Simulation summary

[GFN1-xTB (tight binding)] ordered In₀.₂₅Ga₀.₇₅As (#25), -1% isotropic strain within the (010) plane: mean atomic volume = 24.0 Å3/atom
[DFT (r2SCAN)] double perovskite MgLa₂GeO₆, +1% strain applied along the [11-20] axis (remark: doubtful: the cells may differ in a second way, such as a distortion that only some of them made, so their differences needn't come from the stated change): theoretical minimum direct band gap = 4.589 eV
[DFT (r2SCAN)] Sr2CuZn (Amm2): theoretical E_gap = 0.00 eV
[DFT (r2SCAN)] super-Cmcm indium monoantimonide, +2.4% [100] uniaxial strain, lateral dimensions fixed: theoretical E_gap = 0.00 eV [measured: unstrained InSb (cubic, F-43m): band gap = 0.18 eV (300 K)]
[DFT (r2SCAN)] K₂TeBr₄I₂ (#139): m_e* = 0.36 mₑ
[PET-OMAD-S (machine-learned potential)] Al₅N₃PAs (#44): incompressibility = 133 GPa
[PET-OMAD-S (machine-learned potential)] K₂NbSbO₆ (#225): longitudinal sound velocity v_l (polycrystalline) = 7.838 km/s, isotropic aggregate V_S = 4.656 km/s, elastic Debye temperature θ_D = 658.8 K
[AM05] Sc₂Pt₂Zn (#12): density of states N(E) averaged over approximately E_F ± 0.4 eV = 0.640 states/eV per atom
[DFT (PBEsol)] ordered In₀.₇₅Al₀.₂₅P (#160), [11-20], [0001] shear strain component = +2.25%: ΔE vs. the undeformed cell = 1.159 meV/atom, τ_shear = 0.685 GPa
[rVV10] Li₂ThSnSe₄ (#10): mean atomic volume = 25.5 Å3/atom
[DFT (PBEsol)] ZrCoBi (F-43m), -2% uniaxial strain along [110]: ΔE vs. the undeformed cell = 4.013 meV/atom, stress along the uniaxial loading direction (positive for tension) = -3.328 GPa
[DFT (r2SCAN)] LiCu2SbS4 (I-4): ΔE_f = -0.55 eV atom⁻¹
[MACE-MPA-0 (machine-learned potential)] ordered Sr₀.₂₅Ca₀.₇₅S (#65) (remark: without LO-TO splitting): ω_max(Γ) = 255 1/cm
[rev-vdW-DF2] InAl5AsSb5 (P3m1), at 6 GPa: theoretical E_gap = 0.75 eV
[PET-MAD-S 1.6 (machine-learned potential)] ZrNb₂CN₂ (#107): incompressibility = 242 GPa
[DFT (PBEsol)] LiCuC₂ (#123): softest optical mode frequency at q = 0 (negative if unstable) = 166.9 1/cm